DFT results

SrMg4Ge3 (space group P4/mmm, #123)
functional: WC
atomic volume: 23 Å³ per atom

Mo2As3 (space group C2/m)
functional: PBEsol
atomic volume: 17 Å³ per atom

CsK2Br3 (space group I4/mmm, #139)
functional: PBEsol
atomic volume: 40 Å³ per atom

AgZn2Ga (space group P4/mmm, #123)
functional: r²SCAN
atomic volume: 16 Å³ per atom